## germanium diffusion along the Σ5 (310)[001] symmetric tilt grain boundary in fcc rhodium
PBEsol results
remark: the same calculation in r2SCAN missed its lab check
energy barrier for migration along [001] of the pair formed by Ge on a Rh site and a Rh vacancy: 1.05 eV
energy barrier for migration along [1-30] of the pair formed by Ge on a Rh site and a Rh vacancy: 1.12 eV